Simulation summary

crystal & space group & system & theory & remark & result \\
\hline
gas-phase dissociative ionization e⁻ + GaMe(OSiH3) → GaMe + SiH3O⁺ (rearranged) + 2 e⁻ & - & - & CCSD(T)//ωB97X-D3(BJ) & not checked against measurements & thermodynamic energy threshold E$_{thr}$ at 0 K 9.35 eV \\
amorphous In-Ga-Zn oxide (In:Ga:Zn = 2:1:2) & - & Zn atom (bonded to 3 O and 1 H; to 4 O without the defect; 1.87 Å from the defect) at an O vacancy holding one H (charge -1; as H on metal; the missing O was bonded to 1 In, 1 Ga and 1 Zn; nearest metals Ga at 1.9 Å, Zn at 1.9 Å, In at 2.2 Å, In at 3.5 Å and Ga at 3.5 Å) & r2SCAN & such values missed their lab check; a learned potential made the glass; it may ionize in a larger cell; metals trap two of the electrons, and in HSE06 such forms are almost never as stable as charge +1; the sign means little, as η is near 1 & ⁶⁷Zn quadrupole coupling C_Q (eQV_zz/h) 29.0 MHz; asymmetry parameter of the nuclear quadrupole interaction 0.91 \\
In-Ga-Zn oxide (amorphous, 5:1:3 metal atomic ratio) & - & O atom (neighbours Zn at 2.04 Å (which has 4 O), Zn at 2.05 Å (4 O), In at 2.11 Å (5 O), In at 2.16 Å (5 O); 2.51 Å from the defect) at an O vacancy holding two H (charge 0; as two H on metals; the missing O was bonded to 3 In and 1 Zn; nearest metals In at 2.0 Å, In at 2.5 Å, Zn at 2.5 Å, In at 2.7 Å and In at 2.8 Å) & r2SCAN ΔSCF & not checked against measurements; a learned potential made the glass; includes a lasting rearrangement of the glass & oxygen 1s core-level binding energy minus its mean value in the film without defects 0.21 eV \\
the reactant complex of the gas-phase ligand exchange MoCl5 + Al(CH3)3 → Mo(CH3)Cl4 + Al(CH3)2Cl & - & doublet & r2SCAN-D4//ωB97X-D3(BJ) & not checked against measurements & relative enthalpy at 298 K (vs. separated reactants) -40.6 kJ/mol \\
amorphous Ga$_{2}$O$_{3}$ (a-Ga$_{2}$O$_{3}$) & - & O atom (of a hydroxyl; neighbours Ga at 1.89 Å (which has 4 O), Ga at 1.95 Å (5 O); H at 0.974 Å; 0.97 Å from the defect) at interstitial H (charge -1; as a hydroxyl; nearest metals Ga at 2.5 Å, Ga at 2.5 Å, Ga at 2.6 Å, Ga at 2.7 Å and Ga at 2.7 Å) & LAK on r2SCAN geometries & such values missed their lab check; a learned potential made the glass; metals trap two of the electrons, and in HSE06 such forms are almost never as stable as charge +1; includes a lasting rearrangement of the glass & C_Q(¹⁷O) 7.27 MHz; asymmetry parameter of the nuclear quadrupole interaction 0.86 \\
gaseous tris(tert-butoxo)bismuth (Bi(OtBu)3) & - & Bi atom (bonded to 3 O), isolated molecule & RPBE ΔSCF on r2SCAN+rVV10 geometries & its lab check passed, but lacked some of these elements & core-level Bi 4f7/2 binding-energy shift (relative to Bi bonded to 3 C in gaseous BiMe3) 1.05 eV \\
reaction Ru(C2H5)Cp(CO)2* + O* → Ru(cyclo[CCHCHCHCH])(C2H5)(CO)2* + OH* on Ru(0001) & - & - & RPBE//rev-vdW-DF2 & - & activation energy relative to the separately adsorbed reactants 1.38 eV \\
amorphous InGaZnO4 & - & Zn atom (neighbours O at 1.85, 1.92, 2.11 and 2.16 Å; nearest metal Ga at 2.82 Å; 2.77 Å from the defect) at an O vacancy (charge +1; the missing O was bonded to 1 Ga and 3 Zn; nearest metals Ga at 1.6 Å, Zn at 2.0 Å, Zn at 2.7 Å, Zn at 2.8 Å and Ga at 3.6 Å) & r2SCAN & not checked against measurements; a learned potential made the glass; the isotropic part lacks core polarization; this form is never the stable one in HSE06 & ⁶⁷Zn isotropic hyperfine parameter A$_{iso}$ -5.2 MHz; ⁶⁷Zn hyperfine principal value (smallest in magnitude) -4.2 MHz; ⁶⁷Zn hyperfine coupling A$_{yy}$ (intermediate-magnitude principal value) -5.3 MHz; ⁶⁷Zn hyperfine tensor eigenvalue of greatest magnitude -6.0 MHz \\
Si$_{3}$H$_{8}$* dissociation to SiH$_{3}$SiH$_{2}$SiH$_{2}$* + H* over Si-terminated TiSi(210) (lattice constants b < c < a) & - & - & RPBE//rev-vdW-DF2 & it probably has a faster way to split & E$_{a}$,app (from the gas-phase reactant) -0.67 eV \\
a free-standing (001) film of 6 cation layers cut from monoclinic (P21/c) Hf0.5Zr0.5O2 & - & Hf and Zr in alternate planes, with 1 HF taken up on each face per 27 Å² cell & one-shot HSE06 on r2SCAN+rVV10 orbitals and geometries & this method missed its lab check; sensitive to the arrangement of H; the k-mesh can miss a band edge & bulk-referenced ionization potential on the side with the higher vacuum level 8.61 eV; ionization energy from the bulk VBM at the surface with the lower vacuum level 8.51 eV \\
the gas-phase addition MoO2Br2 + H2 → Mo(OH)2Br2 & - & - & ωB97M-V//ωB97X-D3(BJ) & - & quantum tunnelling correction factor at 100 °C from the Eckart model for the singlet pathway's highest transition state 540; quantum tunnelling correction factor at 200 °C from the Eckart model for the singlet pathway's highest transition state 12; quantum tunnelling correction factor at 300 °C from the Eckart model for the singlet pathway's highest transition state 4.1; quantum tunnelling correction factor at 400 °C from the Eckart model for the singlet pathway's highest transition state 2.6 \\
gas-phase reaction Co(nacnac)2 → Co(nacnac) + nacnac & - & nacnac: N,N'-dimethyl-2,4-pentanediiminato & r2SCAN-D4//PBE0-D3(BJ) & not checked against measurements & bond dissociation energy at 298 K (as an enthalpy) 418.1 kJ/mol \\
BCl adsorbed on the Mo(111) surface & - & - & rev-vdW-DF2 & this method missed its lab check; some starts fell apart, so it may be short-lived & formation energy relative to BH$_{3}$(g), HCl(g) and H$_{2}$(g) -2.57 eV \\
a free-standing (001) film of 6 cation layers cut from anatase (I41/amd) TiO2 & - & 2×2 cell, with 1 × (3 O replaced by 2 N) on each face per 57 Å² cell & r2SCAN+rVV10 & not checked against measurements & Δd_1,2/d$_{bulk}$ (cation layers counted from the surface, average of both surfaces) -7.8 %; Δd_2,3/d$_{bulk}$ (cation layers counted from the surface, average of both surfaces) 0.1 %; Δd_3,4/d$_{bulk}$ (cation layers counted from the surface, average of both surfaces) 0.4 % \\
the aqueous reaction CH3COOH + Si(OH)3(OSiF(OH)2) → SiF(OH)2(OC(O)(CH3)) + Si(OH)4 & - & undissociated molecules at 1 mol/L in pure water, no explicit solvent & DLPNO-CCSD(T)/CBS//B3LYP-D4 plus ωB97M-V/SMD solvation & checked against only a few measurements & reaction free energy at 25 °C 30.3 kJ/mol \\
B-doped wurtzite Al$_{0.75}$Sc$_{0.25}$N with B on 8.33% of cation sites & - & (0001) film, biaxial strain ε = 0%, one quasi-random cation arrangement in an Al$_{32}$Sc$_{12}$B$_{4}$N$_{48}$ cell & PBEsol & the same calculation in r2SCAN+rVV10 missed its lab check & thickness coupling coefficient kt² 18.3 % \\
Si(111), with one H on each top Si atom & - & etch step (*Si)Si(OH)3 + H2O(g) → *SiH + Si(OH)4(g) (H2O breaking the last Si-Si back bond; once the site has reacted with 2 H2O), 1.15 nm² cell & HSE06-D3(BJ)//r2SCAN+rVV10 with a CCSD(T) cluster correction & not checked against measurements; may include the relief of strain in an etched pit & relative energy of the separated products (separated reactants = 0) -1.44 eV; ΔE (separated reactants → adsorbed products) -1.90 eV; E$_{des}$ of the gaseous product 0.46 eV \\
gas-phase reaction CH3CHCHCCH → CH3CCCCH + H2 & - & - & ωB97M-V//PBE0-D3(BJ) & not checked against measurements & enthalpy of reaction at 298 K 168.6 kJ/mol \\
niobium boride (Nb$_{3}$B$_{2}$) & P4/mbm & - & r2SCAN+rVV10//rev-vdW-DF2 & not checked against measurements & formation energy from the elements -0.73 eV per atom \\
Cu & Fm$\bar{3}$m & Fe substituting for Cu at the unstable stacking fault for 1/6[11$\bar{2}$] slip on (111) & RPBE on r2SCAN geometries & not checked against measurements & ΔE$_{seg}$ (site adjacent to the fault plane, nearest position, negative = segregation favored) 0.020 eV \\
intermetallic IrAl & Pm$\bar{3}$m & freestanding 3.03-nm-thick (111)-oriented thin film, atomic layers: 35, termination: Al on both faces & PBEsol on rescaled r2SCAN geometries & this method missed its lab check on elements' work functions & work function 4.76 eV \\
amorphous In-Ga oxide (In:Ga = 3:1) & - & In atom (with a share of the trapped electrons; neighbours O at 2.10, 2.12, 2.21, 2.30 and 2.40 Å; nearest metal In at 2.80 Å; 2.69 Å from the defect) at interstitial H (charge -1; as a hydroxyl; nearest metals In at 2.7 Å, In at 2.7 Å, In at 2.7 Å, In at 2.8 Å and In at 2.9 Å) & r2SCAN ΔSCF & not checked against measurements; a learned potential made the glass; it may ionize in a larger cell; metals trap two of the electrons, and in HSE06 such forms are almost never as stable as charge +1; without the cell's charged background, about 0.2 eV higher per unit of positive charge & indium 3d core-level binding energy minus its mean value in the film without defects -0.81 eV \\
gas-phase reaction MoCl$_{5}$ + HCOOH → Mo(HCOO)Cl$_{4}$ + HCl & - & - & ωB97X-V & - & length of the newly formed Mo–O bond in the first product 2.08 Å; Mayer bond order (MBO) of the newly formed Mo–O bond in the first product 1.16; partial atomic charge (Hirshfeld) on Mo in product 1 0.71 e \\
gas-phase reaction Mo(CO)5 + Si(OH)(CH3)(OSiH3)2 → MoH(OSi(CH3)(OSiH3)2)(CO)5 & - & second reactant: a molecular model of a silanol beside a methyl; surface modeled: a low-k organosilicate & transition-state theory with Eckart tunneling on r2SCAN-D4//ωB97X-D3(BJ) & not checked against measurements & log10 of the bimolecular rate constant in cm³/(molecule·s) at 100 °C (high-pressure limit) -24.8; log10 of the bimolecular rate constant in cm³/(molecule·s) at 200 °C (high-pressure limit) -23.1; log10 of the bimolecular rate constant in cm³/(molecule·s) at 300 °C (high-pressure limit) -22.0; log10 of the bimolecular rate constant in cm³/(molecule·s) at 400 °C (high-pressure limit) -21.1 \\